First-principles data

When Sn2Nb3 [P4/mbm] is calculated with r2SCAN meta-GGA, the density of states within about 0.2 eV of the Fermi level is 0.689 states/eV per atom. We ran HSE06 hybrid DFT on Au8Hf [I4/mmm] and found that its density of states within about 0.2 eV of the Fermi level is 0.367 states/eV per atom.